Simulation summary

rev-vdW-DF2 run on TiMoSe4 (space group Cmm2), fixed WMoSe4 cell finished: density of states within about 0.2 eV of the Fermi level = 0.630 states/eV per atom
DFT-PBEsol run on NbIr2Co (space group P4/mmm) finished: calculated band gap = 0.0 eV